Computed values

| crystal | case | functional | remark | result |
|---|---|---|---|---|
| amorphous InGaZnO4 surface with OH at an areal density of 6.9 nm⁻² | surface Ga atom (bonded to 3 O, and to O of the adsorbate; 1.5 Å below the adsorbate-free surface's top heavy atom) beside the adsorbed product of the step O-SnBr3* + H2O → O-SnBr2(OH)* + HBr (earlier: SnBr4 binds at O-H and loses Br as HBr), 0.86 nm⁻² coverage | HSE06 ΔSCF on r2SCAN+rVV10 geometries | its lab check passed, but had no case like this; one small patch, and a learned potential made the glass; the surface is metastable, as it has a lower form; the product may have lower forms | Ga 2p3/2 BE shift from the substrate signal 0.82 eV |
| hydroxylated β-Ga2O3(010), with 5.8 terminal OH and 5.8 bridging OH per nm² | surface Ga atom (bonded to 5 O, and to O of the adsorbate; 1.8 Å below the adsorbate-free surface's top heavy atom) beside the adsorbed product of the step O-GaMe2* + N2O → O-GaMe(OMe)* + N2 (earlier: GaMe3 binds at O-H and loses Me as CH4), coverage 0.73 per nm² | PBEsol ΔSCF on r2SCAN+rVV10 geometries | its lab check passed, but had no case like this; the product may have lower forms | Ga 2p3/2 BE shift from the substrate signal -0.14 eV |
| clean GaN(10-10) slab | surface Ga atom (bonded to 4 N, and to Al of the adsorbate; 1.1 Å below the adsorbate-free surface's top heavy atom) beside reacted AlCl3 (split into AlCl2 (on Ga and N) and Cl (on Ga)), 1.01 nm⁻² coverage | r2SCAN ΔSCF on r2SCAN+rVV10 geometries | its lab check passed, but had no case like this; other products may be lower | Ga 2p3/2 BE shift from the substrate signal 0.23 eV; initial-state component of the Ga 2p3/2 binding energy shift with respect to the substrate line 0.24 eV; Ga 2p3/2 core-level shift from the substrate line (final-state part only) -0.01 eV |
| amorphous Si3N4 with 4.3 F and 4.3 NH per nm² | Ga atom (bonded to 3 C, and to N of the surface) of intact adsorbed GaMe3, coverage 0.86 per nm² | r2SCAN ΔSCF on r2SCAN+rVV10 geometries | not checked against measurements; one small patch, and a learned potential made the glass; the surface is metastable, as it has a lower form | Ga 2p3/2 core-level shift with respect to Ga bound to 3 C in gaseous Ga(CH3)3 -2.21 eV; initial-state Ga 2p3/2 chemical shift relative to Ga bonded to 3 C in gaseous trimethylgallium (GaMe3) -1.06 eV; screening contribution to the Ga 2p3/2 binding-energy shift relative to gas-phase TMGa (Ga bonded to 3 C) -1.15 eV |
| clean In0.5Ga0.5As(110) slab | Ga atom (in C2H6Ga; bonded to 2 C, and to As of the surface) of reacted GaMe3 (split into C2H6Ga (on As) and CH3 (on Ga)), 0.69 nm⁻² coverage | PBEsol ΔSCF on r2SCAN+rVV10 geometries | its lab check passed, but had no case like this; the alloy is an ordered stand-in; other products may be lower | Ga 2p3/2 BE shift from the substrate signal 0.44 eV |
| clean Pt(111) | Ga atom (in C2H6Ga; bonded to 2 C, and to 3 Pt of the surface) of the adsorbed product of the step GaMe3 → GaMe2* + Me*, 0.94 nm⁻² coverage | r2SCAN ΔSCF on r2SCAN+rVV10 geometries | not checked against measurements; the program warned about the relaxation's electronic state; the product may have lower forms | work-function-corrected Ga 2p3/2 core-level shift relative to Ga bonded to 3 C in gaseous GaMe3 (adsorbate-free surface Φ added) -1.53 eV; initial-state part of the Ga 2p3/2 shift (relative to Ga bonded to 3 C in gaseous GaMe3, after adding the adsorbate-free surface's work function) 1.38 eV; final-state (screening) part of the Ga 2p3/2 shift (relative to Ga bonded to 3 C in gaseous GaMe3, after adding the adsorbate-free surface's work function) -2.91 eV |
| clean GaAs(110) slab | surface Ga atom (bonded to 3 As, and to O of the adsorbate; 0.4 Å below the adsorbate-free surface's top heavy atom; one of 2 alike) beside intact adsorbed O3, 0.74 nm⁻² coverage | PBEsol ΔSCF on r2SCAN+rVV10 geometries | its lab check passed, but had no case like this; at best metastable, as a reacted form is lower; a bond of the surface opens | Ga 2p3/2 BE shift from the substrate signal 0.26 eV |